Simulation summary

According to DD-PBE0 on HSE06 geometries, Zr on Si's site next to interstitial Cu in alpha-quartz SiO2 (P3221) (charge 0, spin 1/2, about C1 symmetry, nucleus: Zr with 4 O at 1.93 to 2.00 Å and 1 Cu at 2.61 Å, part of the defect, 2.61 Å from the atom with the most spin) (remark: this charge is never the stable one) has a net spin on the atom (in its Voronoi cell) of 0.249 electrons.

At the GGA-PBEsol level, a lone tungsten adatom on a pseudomorphic Ir monolayer film on Rh(111) (remark: not checked against measurements; the added element's arrangement is assumed) shows a hopping diffusion barrier in the easiest direction of 0.600 eV.